According to LDA, Si2BGe (space group C2/m, no. 12) (remark: doubtful: a label or description may not fit the structure that was computed) has a density of states within about 0.2 eV of the Fermi level of 0.435 states/eV per atom.
According to optB88-vdW, Ni3Te4 (space group R-3m, no. 166) has a density of states within about 0.2 eV of the Fermi level of 0.741 states/eV per atom.
According to GGA-PBEsol, Mo7Ni (space group P2/m, no. 10) has a density of states within about 0.2 eV of the Fermi level of 0.857 states/eV per atom.
At the LDA level, Sc5SeTe4 (space group R-3m) shows a density of states within about 0.2 eV of the Fermi level of 0.670 states/eV per atom.
At the r2SCAN+rVV10 level, W2Ta3Ni (space group Cm) (on the lattice of W2Mo3Ni) shows a density of states within about 0.2 eV of the Fermi level of 0.780 states/eV per atom.
At the optB86b-vdW level, ordered Hf0.5Ti0.5NiSi (space group Amm2, no. 38) (+3% biaxial strain in (001), no Poisson relaxation) (remark: doubtful: the average over energy may be far from the value at the Fermi level itself, and can even change the other way) shows a density of states within about 0.2 eV of the Fermi level of 0.601 states/eV per atom.
According to WC, Ni3Sn-type Ti3In has a density of states within about 0.2 eV of the Fermi level of 1.017 states/eV per atom.
According to HLE17, Sr2TiNbO6 (space group Fm-3m, no. 225) has a density of states within about 0.2 eV of the Fermi level of 0.246 states/eV per atom.
According to r²SCAN, Ge2Sn3C3 (space group Pm, no. 6) (+0.75% [100] uniaxial strain) has a density of states within about 0.2 eV of the Fermi level of 0.045 states/eV per atom, an energy relative to the unstrained cell of 0.413 meV/atom and a uniaxial stress, positive in tension of 1.022 GPa.
According to rMS-RPBEl, ordered Sn2Ge0.5Si0.5C (space group Pm, no. 6) (+4.5% [100] uniaxial strain) has a density of states within about 0.2 eV of the Fermi level of 0.245 states/eV per atom.
According to r²SCAN, Sr2Au2Bi (space group Cmmm, no. 65) has a density of states within about 0.2 eV of the Fermi level of 0.267 states/eV per atom.
At the HSE06 level, AuCu7 (space group Fm-3m) shows a density of states within about 0.2 eV of the Fermi level of 0.231 states/eV per atom.
At the LDA level, Ga2Mg5Bi (space group I4/mmm, no. 139) (-0.8% (001) biaxial strain) shows a density of states within about 0.2 eV of the Fermi level of 0.404 states/eV per atom.
According to WC, Zr2TiAg3 (space group P4/mmm, no. 123) (with the lattice vectors of Zr2TiZn3) has a density of states within about 0.2 eV of the Fermi level of 1.185 states/eV per atom, a spin polarisation near the Fermi level of 3.98 % and a largest spin moment on one atom of 0.723 μB.
According to GGA-PBEsol, Hf4Pt3Co (space group Pm, no. 6) has a density of states within about 0.2 eV of the Fermi level of 0.562 states/eV per atom, a shear modulus (Hill average) of 51.46 GPa, a Young's modulus (Hill average) of 141.3 GPa, a Poisson's ratio (Hill average) of 0.373, a longitudinal speed of sound in a polycrystal of 3.988 km/s and a transverse speed of sound in a polycrystal of 1.794 km/s.
According to r2SCAN+SOC, Zr3Pd4In2 (space group P-3m1, no. 164) has a density of states within about 0.2 eV of the Fermi level of 0.501 states/eV per atom.